Within r²SCAN+rVV10, a Br atom (no bond to the surface; accepting 2 H bonds from O) of reacted HBr (split into Br (with no bond to the surface) and H (on O)) on hydroxylated anatase TiO2(001) at a terminal OH coverage of 4.7 nm⁻² (adsorbate coverage of 0.78 per nm²) (remark: the real surface's full reconstruction is left out; other products may be lower) is found to have a minimum H···A hydrogen-bond distance with this atom as acceptor A and O as donor of 1.86 Å and a height h above the top non-H atom of the adsorbate-free slab of 2.1 Å. A Cl atom (no bond to the surface; accepting 3 H bonds from O) of reacted SiMe3Cl (split into C3H9Si (on O) and Cl (with no bond to the surface)) on amorphous Ta2O5 with 4.7 OH groups/nm² (adsorbate coverage of 0.79 per nm²) was studied in r²SCAN+rVV10 (remark: one small patch, and a learned potential made the glass; the surface is metastable, as it has a lower form; other products may be lower), where its minimum H···A hydrogen-bond distance with this atom as acceptor A and O as donor equals 1.91 Å and its height h above the top non-H atom of the adsorbate-free slab equals 0.9 Å.